DFT results

## MgNi6Sn6 [P6/mmm, hexagonal]
r²SCAN results
absorptive part of the interband relative permittivity at 3 eV: 15
absorptive part of the interband relative permittivity at 5 eV: 11

## La2Zn2Sn3 [Cmcm, orthorhombic]
r²SCAN results
absorptive part of the interband relative permittivity at 3 eV: 18
absorptive part of the interband relative permittivity at 5 eV: 6.7

## RhZn5 [Cmmm, orthorhombic]
r²SCAN results
absorptive part of the interband relative permittivity at 0.5 eV: 38
absorptive part of the interband relative permittivity at 0.75 eV: 51
absorptive part of the interband relative permittivity at 1 eV: 33
absorptive part of the interband relative permittivity at 1.25 eV: 19
absorptive part of the interband relative permittivity at 1.5 eV: 14
absorptive part of the interband relative permittivity at 2 eV: 14

## Zr2Ir2Ge [C2/c, monoclinic]
r²SCAN results
absorptive part of the interband relative permittivity at 3 eV: 18
absorptive part of the interband relative permittivity at 5 eV: 12